Simulation summary

| Crystal | Symmetry | System | Functional | Remark | Top optical phonon [cm-1] |
|---|---|---|---|---|---|
| ordered AlP₀.₂₅As₀.₇₅ | No. 160 | (0001) biaxial strain, ε = +1% | r2SCAN | without LO-TO splitting | 439 |
| molybdenum palladium nickel germanide MoPdNi₂Ge₂ | No. 99 | ε_[001] = -1.5%, uniaxial | PBEsol | without LO-TO splitting | 291 |
| InAlPAs | No. 25 | in the InGaPAs lattice | HSE06 | without LO-TO splitting | 418 |
| In₂NP | No. 156 | - | PBEsol | without LO-TO splitting | 525 |
| BeMg₃SeTeS₂ | No. 8 | - | r2SCAN | without LO-TO splitting | 486 |
| hafnium tin oxide HfSnO₄ | No. 113 | - | PBEsol | without LO-TO splitting | 762 |
| Na3InI2Cl4 | P-1 | +3% biaxial strain in the (001) plane | HSE06 | without LO-TO splitting | 216 |
| strontium lanthanum aluminum silicide SrLaAl₂Si₂ | No. 164 | - | PBEsol | without LO-TO splitting | 438 |